Calculated properties

gas-phase formation of SiHCl(CH3)2 and Al(CH3)2Cl from SiHCl2CH3 and Al(CH3)3 via ligand exchange by PW6B95-D3(BJ)//ωB97X-D3(BJ) (remark: not checked against measurements) → reaction enthalpy at 298 K -79.7 kJ/mol
GaN, Cd_Ga-In_Ga associate, charge 0, spin 1/2, about Cs symmetry, nucleus: Cd with 4 N at 2.14 to 2.25 Å, part of the defect, 2.25 Å from the atom with the most spin by DD-PBE0 on HSE06 geometries (remark: the isotropic part lacks core polarization) → isotropic ¹¹¹Cd hyperfine coupling a 380 MHz, axial ¹¹¹Cd hyperfine coupling b (A∥ = a + 2b) -44.2 MHz
corundum (Al2O3), C_Al-Ge_Al associate, charge 0, C3 symmetry by RPBE at r2SCAN's lattice → mean distance from C to 3 O neighbours (for the defect's C) 1.507 Å
amorphous oxide with a metal composition of In:Ga:Zn = 1:1:2, O atom (bonded to 1 In and 2 Ga; 2.95 Å from the defect) at an O vacancy holding one H (charge +1; as H on metal; the missing O was bonded to 1 Ga and 2 Zn; nearest metals Ga at 1.9 Å, Zn at 1.9 Å, Zn at 2.5 Å, Ga at 3.3 Å and Zn at 3.4 Å) by r²SCAN (remark: such values missed their lab check; a learned potential made the glass) → quadrupole coupling C_Q of ¹⁷O 5.93 MHz, field-gradient asymmetry η 0.20
gaseous YCl3(OMe2), name: trichloro(dimethyl ether)yttrium by G0W0@ωB97X-D3(BJ)//ωB97X-D3(BJ) (remark: not checked against measurements) → binding energy of occupied level 1 (counted from the highest, with levels of like energy grouped) 11.2 eV, binding energy of occupied level 2 (counted from the highest, with levels of like energy grouped) 11.4 eV, binding energy of occupied level 3 (counted from the highest, with levels of like energy grouped) 11.9 eV, binding energy of occupied level 4 (counted from the highest, with levels of like energy grouped) 12.3 eV, binding energy of occupied level 5 (counted from the highest, with levels of like energy grouped) 12.7 eV, binding energy of occupied level 6 (counted from the highest, with levels of like energy grouped) 14.6 eV
amorphous Ga-Zn oxide (Ga:Zn = 2:1), O atom (bonded to 2 Ga and 1 Zn; 2.72 Å from the defect) at an O vacancy holding two H (charge +2; as one H on metal and a hydroxyl; the missing O was bonded to 2 Ga and 2 Zn; nearest metals Ga at 1.7 Å, Ga at 2.3 Å, Zn at 2.4 Å, Zn at 2.5 Å and Ga at 3.5 Å) by r²SCAN (remark: such values missed their lab check; a learned potential made the glass) → quadrupole coupling C_Q of ¹⁷O 4.81 MHz, field-gradient asymmetry η 0.66
short-circuited Pt(111)/Hf0.5Zr0.5O2(111)/Pt(111) capacitor with the film in the ferroelectric Pca2_1 phase, 6 cation planes thick, ordered alloy, fcc Pt strained to fit the film, abrupt single-domain model, polarization counted from cubic fluorite, with 1/2 N added for each outermost cation at its top interface, polarized away from the top interface by TASK on r2SCAN+rVV10 geometries (remark: not checked against measurements; an electrode reconstructed) → out-of-plane electric field in the film (negative if it opposes the polarization) -3.4 MV/cm
Ga on Si's site near the interface of pseudomorphic Si0.75Ge0.25 on Si(001), 2.0 Å into the Si from interface 1, at a site bonded to 4 Si, Fermi level at the VBM of Si0.75Ge0.25, against α-Ga and Si by HISS (remark: one site in one model; a hybrid's energy for a metal is a doubtful reference; not checked against measurements) → formation energy (charge -1) 0.99 eV